Simulation summary

Calculations on ReSSe [P-6m2] with DFT (LDA) yield a V/N of 17.4 Å3/atom.